| crystal | case | functional | remark | shortest bond between an Rh atom of the adsorbate and an Rh atom of the surface [Å] | shortest C-Rh distance (adsorbate C, surface Rh) [Å] | Rh–C bond length in the adsorbate [Å] | C–O bond length in the adsorbate [Å] | Rh–Cl bond length in the adsorbate [Å] |
|---|---|---|---|---|---|---|---|---|
| RhCl(CO)₂ on Cl-precovered Rh(111) (6.0 Cl/nm²) | 1.01 nm² cell | rev-vdW-DF2 | an adsorbed state may be short-lived | 2.50 | 1.98 | 2.00 | 1.17 | 2.24 |